Formula	Space group	Case	Functional	Remark	Isotropic component of the ⁹¹Zr hyperfine tensor [MHz]
monoclinic ZrO2	P21/c	Ti on Zr's site next to a vacancy of O, charge +1, spin 1/2, on the O site with 3 Zr at a mean 2.09 Å, about C1 symmetry, nucleus: Zr with 6 O at 2.00 to 2.25 Å, 3.59 Å from the atom with the most spin	HSE	hardly checked against measurements for such a metal; the isotropic part is numerically unsure by about 3 MHz; the isotropic part lacks core polarization	5.25